First-principles data

## Al7BN8 [No. 8], substitutional Y impurity at the Al site (Y_Al), ordered alloy, Wyckoff position 4b, coordinated by 4 N at an average distance of 1.90 Å
r²SCAN with HSE06 band edges results
remark: less sure for a partly filled d or f shell; the host's gap may be too narrow
ε(+3/+2) − E_v: 0.66 eV
E_c − ε(+3/+2): 4.43 eV

## HfO2 [P42/nmc], interstitial Fe
HSE06 results
remark: a lower state may be missing; less sure for a partly filled d or f shell; the host's gap may be too narrow; this method missed its lab check
ε(+3/+2) − E_v: 2.59 eV
E_c − ε(+3/+2): 3.73 eV
ε(+2/+1) − E_v: 3.52 eV
E_c − ε(+2/+1): 2.80 eV
ε(+1/0) − E_v: 5.47 eV
E_c − ε(+1/0): 0.84 eV

## A-type lanthanum oxide, substitutional Sc impurity at the La site (Sc_La), lowest-energy structure taken separately for each charge
DD-r²SCAN results
remark: not checked against measurements
ε(+1/0) − E_v: 1.09 eV
pressure coefficient of ε(+1/0) − E_V: -17 meV/GPa
pressure derivative of the (+1/0) level depth below the conduction-band minimum: 20 meV/GPa

## complex of Cl_Se and an adjacent in-plane V_Se in a free-standing 2H-phase WSe2 monolayer
rev-vdW-DF2 results
remark: such values missed their lab check
ε(+1/0) − E_v: 0.60 eV
E_c − ε(+1/0): 1.00 eV
CTL (+1/0) w.r.t. vacuum: -4.72 eV
ε(0/-1) − E_v: 1.42 eV
E_c − ε(0/-1): 0.18 eV
CTL (0/-1) w.r.t. vacuum: -3.90 eV

## beta-gallium oxide [No. 12], substitutional Se impurity at the O site (Se_O), 4i site, CN = 3 (Ga), mean d = 1.91 Å
r²SCAN with HSE06 band edges results
remark: an unsure finite-size correction; the host's gap may be too narrow
ε(+4/+2) − E_v: 1.19 eV
E_c − ε(+4/+2): 3.00 eV

## O interstitial in amorphous In-Zn-O (In:Zn = 5:1), site relaxing to a peroxide at q = 0, first O: d(O–In) = 2.26, 2.33 Å, second O: d(O–Zn) = 2.06 Å, d(O–In) = 2.29, 2.36 Å
HSE06 results
remark: a learned potential made the glass; not checked against measurements, and a related check on crystals missed; one site in one model
ε(0/-2) − E_v: 1.36 eV

## C interstitial inside the layer of free-standing monolayer 2H-MoTe2
rev-vdW-DF2 results
remark: such values missed their lab check
ε(+2/+1) − E_v: -0.27 eV
E_c − ε(+2/+1): 1.37 eV
CTL (+2/+1) w.r.t. vacuum: -5.35 eV
ε(+1/0) − E_v: 0.03 eV
E_c − ε(+1/0): 1.08 eV
CTL (+1/0) w.r.t. vacuum: -5.05 eV

## nitrogen substituting for selenium in a free-standing black-phosphorus-like puckered SnSe monolayer
r²SCAN+rVV10 results
remark: an unsure charge correction; such values missed their lab check
ε(-1/-2) − E_v: 1.54 eV
E_c − ε(-1/-2): -0.15 eV
CTL (-1/-2) w.r.t. vacuum: -3.12 eV

## cubic perovskite strontium titanate, substitutional Na impurity at the Ti site (Na_Ti)
DD-RSH-CAM results
ε(+1/0) − E_v: 0.23 eV
E_c − ε(+1/0): 4.04 eV
ε(0/-3) − E_v: 1.21 eV
E_c − ε(0/-3): 3.05 eV

## 3R-molybdenum disulfide, substitutional Ga impurity at the Mo site (Ga_Mo)
G0W0@r²SCAN + r²SCAN+rVV10 relaxation energies results
remark: a charge may not be stable; an unsure finite-size correction; not converged with the cell's size; not checked against measurements
ε(-2/-3) − E_v: 1.36 eV

## interstitial H inside the layer in free-standing monolayer 1T-PtSe2
r²SCAN+rVV10 results
remark: such values missed their lab check
ε(0/-1) − E_v: 1.16 eV
E_c − ε(0/-1): 0.41 eV
CTL (0/-1) w.r.t. vacuum: -4.79 eV

## calcium fluoride (CaF2) [No. 225], substitutional Mg impurity at the Ca site (Mg_Ca)
DD-RSH-CAM results
remark: the carriers may be the host's own; the host's gap may be too wide
ε(0/-2) − E_v: 12.04 eV
E_c − ε(0/-2): 1.31 eV